First-principles data

KBaBi (F-43m)
functional: DFT-r2SCAN
mean atomic volume: 49 Å³/atom

Cs2SiTe3 (C2/m, No. 12)
functional: DD-r²SCANH with spin-orbit coupling
calculated energy band gap: 2.5 eV

AuCu3Sc8Tc4 (Pm-3m, No. 221)
functional: DFT-r2SCAN
heat of formation: -0.3 eV per atom

CrMoSe4 (Pm, No. 6)
functional: r²SCAN+rVV10
magnetization M: 0.0 μB/atom

Se2Ti (P6_3/mmc, No. 194)
functional: r²SCAN+D4
rigidity modulus: 18 GPa
Young's modulus: 47 GPa

Na2S3 (C2/c)
functional: r²SCAN+rVV10
decomposition energy (negative if stable): 22 meV atom⁻¹

Ga2O4Zn (P4_122, No. 91)
functional: DFT-r2SCAN
magnetization M: 0.0 μB/atom

AgBrF3HSr3 (Pmmn, No. 59)
functional: DFT-r2SCAN
bulk modulus B0: 43 GPa

GaNOZn (Pmc2_1, No. 26)
functional: strained cells' stresses (r²SCAN)
longitudinal elastic constant cl (input to AMSET): 249 GPa

P3SiW (P3m1, No. 156)
functional: rev-vdW-DF2
magnetization M: 0.0 μB/atom

B2BeBi2O7 (P-42_1m, No. 113)
functional: r²SCAN+rVV10
rigidity modulus: 91 GPa
Young's modulus: 232 GPa

MgNiO3Zn (P3m1, No. 156)
functional: DFT-HSE06
calculated energy band gap: 4.0 eV

CuGaTeSe (Cc), temperature: 300
functional: Boltzmann equation in r²SCAN+rVV10
direction-averaged lattice contribution to the thermal conductivity at 300 K from Boltzmann transport theory at the r2SCAN level: 8.98 W m⁻¹ K⁻¹
lattice contribution to the thermal conductivity along the least conducting axis at 300 K, calculated by solving the BTE with the r²SCAN functional: 8.39 W m⁻¹ K⁻¹
κph anisotropy ratio (max/min, 300 K, r2SCAN-BTE): 1.13
average phonon linewidth-to-frequency ratio at 300 K from the Boltzmann transport equation with r2SCAN: 1.44 %
coherence fraction κC/(κP + κC) at 300 K from r2SCAN BTE calculations: 1.05 %

monoclinic BaIrO3 (C2/m)
functional: DFT-r2SCAN
mean imaginary relative permittivity ε″ due to interband transitions in the 800–2500 nm range: 10.7
average C_abs/V of a small sphere in water (λ = 700–1350 nm): 7.3 μm² per μm³
average C_abs/V of a small sphere in water (λ = 400–700 nm): 8.0 μm² per μm³

I3OTa (P2_1/m, No. 11)
functional: r²SCAN+rVV10
heat of formation: -1.2 eV per atom

AgCd3 (P-6m2, No. 187), (0001) surface plane
functional: DFT-r2SCAN
specific surface energy: 0.6 J/m²